Computed values

An F atom (bonded to Si of the surface; F-surface Si 1.65 Å) of reacted ClF3 (split into Cl (on Si) and 3 × F (on Si)) on H-terminated Si$_{0.5}$Ge$_{0.5}$(100)-(2×1) (one H per dimer atom) (areal coverage of 0.82 per square nanometer) was studied in PBEsol ΔSCF on r2SCAN+rVV10 geometries (remark: not checked against measurements; one random arrangement of the alloy; other products may be lower), where its E$_B$(F 1s) minus mean E$_B$ of the 3 F bonded to Cl in gaseous ClF$_3$ equals -2.96 eV.

Ca-doped Σ3 (112)[1-10] symmetric tilt grain boundary in bcc Mo (Γ = 1/0.73 atoms/nm²) was studied in RPBE (remark: only its sign in r2SCAN was checked against measurements), where its solute-induced change in the work of separation per solute atom in the Rice-Wang model, lowest-energy site on either fracture surface (negative = embrittling) equals -3.75 eV.

the reactant complex of the gas-phase insertion Ru(CH3)Cp(CO)2 + SiCl2 → Ru(SiCl2CH3)Cp(CO)2 (singlet) was studied in PBE0-D3(BJ)//ωB97X-D3(BJ) (remark: not checked against measurements), where its enthalpy minus the summed enthalpies of the isolated reactants, all at 298 K equals -35.0 kJ mol⁻¹.

A S$_{\mathrm{O}}$-V$_{\mathrm{Hf}}$ pair in monoclinic HfO$_2$ (lowest-energy configuration for each charge state) was studied in HSE06 (remark: not checked against measurements), where its lowest eigenvalue of the elastic dipole tensor in charge state -4, with the Fermi level at the VBM (positive for lattice expansion) equals 1.3 eV, its middle eigenvalue of the elastic dipole tensor, charge state -4, E$_F$ at the valence band maximum (positive for lattice expansion) equals 13.7 eV and its largest eigenvalue of the defect force-dipole tensor at charge -4, with the Fermi level at the valence band edge (positive when the defect expands the lattice) equals 24.5 eV.

A recoiling Sb atom in Sb$_2$Te$_3$ (tetradymite, 6 Te neighbours, 140 atoms, 0 K, r2SCAN+rVV10 lattice, kick direction [-1 0.39 0.61 0.14], 19° off the nearest bond, impact parameter 1.0 Å at the Te atom 2.8 Å downstream) was studied in r2SCAN molecular dynamics (remark: not checked against measurements; the damage lies in a narrow window, as a stronger kick left none; from the kinematics of one head-on collision with a free atom), where its threshold H ion energy for any lasting displacement damage equals 605 eV, its threshold He ion energy for any lasting displacement damage equals 160 eV, its threshold B ion energy for any lasting displacement damage equals 65.8 eV, its threshold F ion energy for any lasting displacement damage equals 42.2 eV, its threshold Ar ion energy for any lasting displacement damage equals 26.5 eV and its threshold As ion energy for any lasting displacement damage equals 20.9 eV.

Within PBEsol on r2SCAN+rVV10 geometries, a free-standing (100) slab of polar orthorhombic (Pca21) Hf$_{0.5}$Zr$_{0.5}$O$_2$ with 6 cation layers (polarization parallel to c, Hf–Zr alternating plane stacking, 1 by 2 cell, uncovered surfaces, 2 Ga for Hf with 1 O vacancy per 51 Å² of cell area, dopants mid-slab) (remark: not checked against measurements; the doped film is only metastable) is found to have an incorporation energy per Ga dopant from β-Ga$_2$O$_3$, with monoclinic HfO$_2$ as by-product of 0.962 eV per Ga.

The reaction Se-Se + HF → Se-F + H-Se of one molecule with one Se-Se bond in As$_2$Se$_3$ in the amorphous state (at one typical 2.33 Å bond, attacked Se bonded to 1 Se and 1 As, leaving Se bonded to 1 Se and 1 As at 103° to the bond) was studied in PBE0-D3(BJ) on r2SCAN+rVV10 geometries (remark: not checked against measurements; a learned potential made the glass), where its energy of the molecular precursor state relative to the gas-phase molecule plus the empty glass equals -0.44 eV.

Within r2SCAN+rVV10, the band of the antisymmetric C-H stretch of CH3 bonded to N (the higher in wavenumber of 2 such; 5 modes per cell) at the reacting site after the step Hf-O-H* + Hf(NMe2)4 → Hf-O-Hf(NMe2)3* + HNMe2 (earlier: HfCl4 binds at O-H and loses Cl as HCl, then H2O replaces the grafted group's Cl with OH, releasing HCl (three times)) on α-cristobalite SiO$_2$(101) slab bearing 4.9 single silanols (≡Si-OH) per square nanometer of surface (in-plane cell area of 1.6 nm²) (remark: such values missed their lab check in r2SCAN+rVV10; the product may have lower forms) is found to have a position of the band's lowest-lying mode in the harmonic approximation of 3058 cm-1 and a harmonic wave number of the uppermost mode in the band of 3094 cm-1.

Within HSE06 ΔSCF on r2SCAN geometries, an In$_{\mathrm{Ga}}$-Ga$_{\mathrm{i}}$ pair in monoclinic Ga$_2$O$_3$ (charge +3, on the Ga site with 4 O at 1.84 to 1.87 Å and the Ga site with 6 O at 1.94 to 2.07 Å, atom: Ga with 4 O at 1.75 to 1.90 Å, part of the defect) (remark: such values missed their lab check, which had only other elements) is found to have a Ga 2p BE shift referenced to the mean over Ga sites in the pristine host of 1.80 eV.

C$_{\mathrm{i}}$ in m-ZrO$_2$ (spin magnetic moments of 1 and 0 μB in charge states +3 and +2, respectively, metastable in charge state +3) was studied in HSE06 (remark: one charge is never the lowest (negative U); such energies were too low in their lab check), where its vertical transition energy for radiative electron capture, initial charge state +3 equals 2.73 eV.

Within r2SCAN, an In atom (bonded to 6 O; to 5 O without the defect; 2.28 Å from the defect) at an O vacancy holding two H (charge +2; as one H on metal and a hydroxyl; the missing O was bonded to 2 In and 1 Ga; nearest metals Ga at 1.9 Å, In at 2.3 Å, In at 2.4 Å, In at 3.4 Å and Ga at 3.5 Å) in amorphous In-Ga-O with In:Ga = 1:2 (remark: such values missed their lab check, which had only other elements; a learned potential made the glass; includes a lasting rearrangement of the glass) is found to have an indium-115 quadrupolar coupling C_Q of -281 MHz and an electric-field-gradient (EFG) asymmetry η of 0.45.

Within LAK on r2SCAN geometries, a Zn atom (bonded to 4 O at 1.94 to 2.00 Å) (the highest in coupling of 3 such) in amorphous Ga-Zn oxide (Ga:Zn = 1:5) (defect-free, quenched sample 7) (remark: such values missed their lab check; a learned potential made the glass) is found to have a QCC C_Q for Zn-67 of 10.3 MHz.